r2SCAN+rVV10 gives the etch step CH2F2(g) → CH2F (on 1 Hf and 1 O) + F (on 2 Hf), with the surface's Hf-O parted (CH2F2 breaking its C-F bond) on clean m-HfO2(001) (1.06 nm² cell) (remark: the surface is metastable, as it has a lower form) a Bader charge of the reacting Hf atom at the transition state of 2.72 e, a Bader charge of the reacting O atom at the transition state of -1.28 e, a Bader charge of the reacting C atom at the transition state of 0.83 e and a Bader charge of the reacting F atom at the transition state of -0.74 e.